Compound; Symmetry; Case; Functional; Remark; Result
adsorbate-free W(110) surface; -; ordered monolayer of the thiol C4H10S (R-SH → RS* + ½ H2, R = butyl); BEEF-vdW on rev-vdW-DF2 geometries; "not checked against measurements; a small difference, which magnifies errors"; "reaction energy per added molecule (on going from 3.54 to 4.04 per nm², negative if favourable) -2.4 eV; reaction energy per added molecule (on going from 4.04 to 4.72 per nm², negative if favourable) -2.0 eV"
the gas-phase reaction [InH2Et]2 → 2 InH2Et; -; -; CCSD(T)//PBE0-D3(BJ); not checked against measurements; dissociation enthalpy at 298 K 106.0 kJ/mol
InGaZnO4; P2/m; O_i-Si_Ga complex, Ga and Zn ordered in rows, charge 0, spin 1/2, about C1 symmetry, nucleus: Si with 5 O at 1.70 to 1.74 Å, part of the defect, 1.7 Å from the atom with the most spin; DD-PBE0 on HSE06 geometries; "this charge is never the stable one; the isotropic part lacks core polarization"; "isotropic ²⁹Si hyperfine coupling a 32.8 MHz; axial ²⁹Si hyperfine coupling b (A∥ = a + 2b) 0.66 MHz"
Ba-alloyed rock-salt MgO containing 2 Ba in place of Mg per 16 formula units; -; one quasi-random cell, stress-free, space group Fmm2; DD-PBE0 on r2SCAN+rVV10 geometries; "not checked against measurements; the rock-salt cell is partly reconstructed"; calculated band gap 5.70 eV
w-Al0.67Sc0.33N(0001) capacitor (Ta(110) electrodes, shorted, V = 0); -; 8 cation planes thick, ordered alloy with zigzag chains of the rarer cation, bcc Ta strained to fit the film, single domain, planes counted from the interface that the polarization points away from; r2SCAN+rVV10; "not checked against measurements; the electrode is strained by up to 5.2%; an interface reacted"; "out-of-plane polar cation-anion offset in cation plane 7 0.50 Å; out-of-plane polar cation-anion offset in cation plane 8 0.50 Å"
alpha-Al2O3; R-3c; interstitial O, charge -1, spin 1/2, about C2 symmetry, nucleus: O with 3 Al at 1.84 to 1.99 Å and 1 O at 1.86 Å, part of the defect and with the most spin, mean of 2 alike; HSE06; this charge is never the stable one; net p spin on the atom (in its PAW sphere) 0.416 electrons
scission of a ring bond in cyclo[CCCHCHCHCH]*, yielding CCHCHCHCHC*, on Mo(110); -; -; harmonic transition-state theory on RPBE//rev-vdW-DF2; -; "log10 of the forward rate constant in s⁻¹ (200 °C) -0.1; log10 of the forward rate constant in s⁻¹ (300 °C) 2.0; log10 of the forward rate constant in s⁻¹ (400 °C) 3.6; log10 of the backward rate constant in s⁻¹ (300 °C) 1.3"
amorphous SiO2 surface bearing 4.1 OH groups per nm²; -; tricarbonyl(cycloheptatriene)molybdenum adsorbed, surface cell area 1.45 nm²; r2SCAN+rVV10; "one patch of a glass that a learned potential made; the slab has a lower form"; "change in the cell's dipole moment on adsorption (positive if its positive end points outward) 0.48 e Å; zero-point correction to the adsorption energy 0.06 eV; harmonic entropy of adsorption (250 °C, 1 bar) -215 J/(mol K)"
zirconium atom replacing selenium in a free-standing 1T-ZrSe2 monolayer; -; -; dielectric-dependent range-separated hybrid r2SCAN; a further charge may be stable; "most stable charge with Fermi level in mid gap 2 e; highest stable charge 2 e; lowest stable charge -1 e"
HfZrO4; Pc; O_i-W_Hf complex, atomically ordered alloy, global-minimum geometry for each charge state q; r2SCAN; not checked against measurements; "relaxation volume (charge 0) 5.3 Å³; slope of the formation energy with tensile biaxial strain in the (001) plane (charge 0) -87 meV/%; slope of the formation energy with tensile strain under uniaxial stress along [100] (charge 0) -67 meV/%"
Si(001)/SiO2/HfO2 stack; -; "O atom (bonded to 2 Si at 1.59 to 1.65 Å with an angle of 136°; 2.7 Å from the defect's centre; 0.6 Å into the amorphous SiO2 from the SiO2/HfO2 interface nearest the channel's upper face) at an O vacancy (charge 0; 2.7 Å into the amorphous SiO2 from the SiO2/HfO2 interface nearest the channel's upper face) in a stack"; r2SCAN ΔSCF on HSE06 geometries; "atoms' shifts narrowly missed their lab check; one small model of the interface"; core-level O 1s binding-energy shift (relative to the mean line inside the amorphous SiO2 on the channel's upper face without the defect) -0.20 eV
gaseous ZnC12H29N3O in the saturated vapor over solid Zn2(C10H24N3O)2(Et)2 (C10H24N3O has SMILES CN(C)CC([O-])(CN(C)C)CN(C)C); -; molecular solid crystallizing in P-1, primitive cell containing 1 formula unit; r2SCAN-D4//rev-vdW-DF2; "the same calculation in rev-vdW-DF2 missed its lab check on differences between like compounds; melting and decomposition are ignored; this method overstates metal-organics' vapor pressures, on average over tenfold"; mole fraction (at the temperature where the vapor pressure is 1 Torr) 0.92
m-HfO2; -; hafnium-site vanadium, total spin moment of 1 μB in the +2 charge state and 0 μB in the +1 charge state; r2SCAN; "the same atoms are lower as another defect; one charge would lose its carrier to a band; such energies were too low in their lab check"; vertical emission energy if radiative (electron capture at charge +2) 3.86 eV
wurtzite AlN with Zn on 8.33% of the cation sites and Si on 8.33% of the cation sites; -; stress-free, one quasi-random Al40Zn4Si4N48 cell; HSE06; -; longitudinal sound speed along c at open circuit 10.63 km/s
gas-phase dissociative ionization e⁻ + GeMe3(OMe) → GeMe2(OMe)⁺ + CH3 + 2 e⁻; -; -; ωB97M-V//ωB97X-D3(BJ); not checked against measurements; thermochemical threshold energy at 0 K 9.71 eV
ZnEt2 adsorbed on bare Ti(0001); -; coverage 0.84 per nm², reacted: split into ZnC2H5 (on Ti), C2H2 (on Ti) and 3 × H (on Ti), 1 Zn-C and 3 C-H bonds opened; rev-vdW-DF2; "the same calculation in r2SCAN+rVV10 missed its lab check; the program warned about an electronic state; other products may be lower"; reactive adsorption energy from the gas (negative if exothermic) -5.28 eV
aqueous reaction of [Cu(H2O)4]⁺ with C5H5N to form [Cu(C5H5N)(H2O)2]⁺ and 2 H2O; -; ligand, in any protonation state: pyridine; ωB97M-V/SMD//B3LYP-D4 with 12 explicit outer waters plus a DLPNO-CCSD(T) correction found without them; "the same calculation in ωB97M-V/SMD missed its lab check; the method's mean absolute error on like measurements is 2.3 log units"; log10 of the binding constant at 25 °C 7.4
organosilicate glass (SiCOH) with two methyl groups to three Si (modelled as Si27C18O45H54); -; one triplet O2 molecule; PBE0-D3(BJ) on r2SCAN+rVV10 geometries; "not checked against measurements; the glass is a bond-switching model; the search can miss sites where the gas takes an electron or reacts"; solution energy at the lowest site (from the free gas, negative if bound, median over 5 cells) -0.18 eV
one N atom replacing one O atom in amorphous In-Ga-Zn oxide (In:Ga:Zn atomic ratio 2:1:2); -; original O-site coordination: 1 Zn + 3 In at 1.96, 2.10, 2.18 and 2.33 Å, respectively; r2SCAN; "a learned potential made the glass; not checked against measurements, and a related check on crystals missed; the RPA puts such levels lower in energy; one site in one model; may include the glass's own relaxation; includes a lasting rearrangement of the glass"; transition level below conduction band (+1/-1) 0.13 eV
4H-SiC(0001) with H on all other sites; -; reaction SiCl3CH3(g) → SiCl2CH3* + Cl* (dissociative adsorption) at two neighbouring top atoms (bare Si and bare Si), 0.98 nm² supercell; transition-state theory on RPBE//r2SCAN+rVV10; "r2SCAN+rVV10 missed its lab check on barriers; a spin crossing wasn't calculated; its electronic state is in doubt"; "log10 of the rate of crossing the barrier in s⁻¹ (from the gas at 1 Torr, per free site, 1100 °C) -1.7; log10 of the rate of crossing the barrier in s⁻¹ (from the gas at 1 Torr, per free site, 1350 °C) -1.2; log10 of the rate of crossing the barrier in s⁻¹ (from the gas at 1 Torr, per free site, 1600 °C) -0.8"
SiHBr2 on (131)-oriented C54 TiSi2 with a mixed Si/Ti terminating layer (crystal axes chosen so that a < b < c); -; -; rev-vdW-DF2; some starts fell apart, so it may be short-lived; "net Bader charge on the adsorbate -0.77 e; work function change on adsorption (one adsorbate per 1.11 nm²) 0.28 eV; highest harmonic wavenumber of the adsorbate 2076 cm-1"
aqueous-phase association [Si(C2H3O2)(OH)3] + C2H4O2 ⇌ [Si(C2H3O2)2(OH)2(H2O)]; -; ligand, in any protonation state: acetate; PBE0-D3(BJ)/SMD//B3LYP-D4 with 12 explicit outer waters; not checked against measurements, and ωB97M-V/SMD's mean absolute error on binding constants is 1.8 log units; log10 of the equilibrium constant at 25 °C -10.2
zinc-blende GaP; -; point defect V_P, charge +2, spin 1/2, about C3v symmetry, nucleus: Ga with 4 P at 2.35 to 2.40 Å, 3.66 Å from the atom with the most spin, mean of 6 alike; PBEsol on HSE06 geometries; "this charge is never the stable one; the isotropic part lacks core polarization"; "isotropic ⁶⁹Ga hyperfine coupling a 23.5 MHz; axial ⁶⁹Ga hyperfine coupling b (A∥ = a + 2b) 1.36 MHz"
2H-WS2; P63/mmc; Ag on W's site; DD-RSH-CAM; "less sure for a partly filled d or f shell; a charge may not be stable"; "transition level above valence band (+1/0) 0.03 eV; transition level below conduction band (+1/0) 1.59 eV"